Sc3Ga2N5 [I4/mmm]
functional: DFT-PBE
lattice constant a: 3.141 Å
lattice constant c: 22.14 Å
density: 5.237 g/cm³
mean distance to the nearest neighbour: 2.184 Å
shortest distance from Sc to its first shell of neighbours: 2.174 Å
longest distance from Sc to its first shell of neighbours: 2.303 Å

CuIn [R-3m]
functional: DFT-PBEsol
lattice constant a: 3.102 Å
lattice constant c: 12.46 Å
density: 8.555 g/cm³
mean distance to the nearest neighbour: 2.743 Å

KNaCl2 [P-3m1], +1.5% (0001) biaxial strain
functional: DFT-PBE
lattice constant a: 4.226 Å
lattice constant c: 7.273 Å
density: 1.963 g/cm³
mean distance to the nearest neighbour: 2.990 Å
shortest distance from K to its first shell of neighbours: 3.160 Å
longest distance from K to its first shell of neighbours: 3.160 Å
experimental value: unstrained Na0.5K0.5Cl (alloy, Fm-3m): density = 2.0538 g/cm³ (X-ray density from lattice constant)

WTeS, two-dimensional structure
functional: DFT-PBEsol
lattice constant a: 3.315 Å
lattice constant b: 5.666 Å
mean distance to the nearest neighbour: 2.495 Å
height between the outermost atoms: 3.885 Å

SnSi3Ge4 [Pmm2], +1% (001) biaxial strain
functional: DFT-PBE
lattice constant a: 4.104 Å
lattice constant b: 8.227 Å
lattice constant c: 5.704 Å
density: 4.254 g/cm³
mean distance to the nearest neighbour: 2.467 Å
shortest distance from Sn to its first shell of neighbours: 2.620 Å

MoTe2 (molybdenum(IV) telluride), two-dimensional structure
functional: DFT (LDA)
lattice constant a: 3.455 Å
mean distance to the nearest neighbour: 2.681 Å
height between the outermost atoms: 3.583 Å

diamond cubic Si [Fd-3m]
functional: DFT-PBE
lattice constant a: 5.475 Å
density: 2.273 g/cm³
mean distance to the nearest neighbour: 2.371 Å
shortest distance from Si to another atom: 2.371 Å
experimental value: a = 5.42 Å (cubic), density = 2.329 g/cm³ (diamond, 300 K)

Sr2ZrTiO6 [P4/mmm], under 5 GPa
functional: DFT-PBE
lattice constant a: 5.670 Å
lattice constant c: 4.044 Å
density: 5.240 g/cm³
mean distance to the nearest neighbour: 2.145 Å
shortest distance from Zr to its first shell of neighbours: 2.022 Å
longest distance from Zr to its first shell of neighbours: 2.067 Å